Computed values

With r2SCAN+rVV10, we obtain for the (0001) surface of Nd2SiI2 [R-3m] (remark: 4f levels left out) an ionization energy of 4.97 eV.
With r2SCAN+rVV10, we obtain for La16OsPd15Sb32 [I-42m, tetragonal] a bulk modulus of 72 GPa.